* CoCr4Zr (space group P4/mmm): PBEsol+SOC (remark: doubtful) near-Fermi-level density of states (DOS, window half-width ≈ 0.2 eV) 1.091 states/eV per atom, highest spin moment of any atom 1.714 μB, highest atom-resolved orbital moment m_L in absolute value 0.037 μB
* Pd2GdSi2 (space group I4/mmm), -4.5% uniaxial strain along [001]: LDA (VWN) near-Fermi-level density of states (DOS, window half-width ≈ 0.2 eV) 0.493 states/eV per atom, DOS spin polarization near E_F -15.32 %, highest spin moment of any atom 6.944 μB
* Ni5Co (space group P-62m), -1% biaxial strain in the (0001) plane: r2SCAN near-Fermi-level density of states (DOS, window half-width ≈ 0.2 eV) 1.300 states/eV per atom, DOS spin polarization near E_F -78.09 %, highest spin moment of any atom 2.018 μB, strain-induced change in total energy 3.130 meV/atom, mean biaxial stress (tension positive) -4.672 GPa
* AuIr2Zr (space group P4/mmm), +2% uniaxial strain along [001], other dimensions held: vdW-DF near-Fermi-level density of states (DOS, window half-width ≈ 0.2 eV) 0.798 states/eV per atom, mean Fermi speed 3.285 10⁵ m/s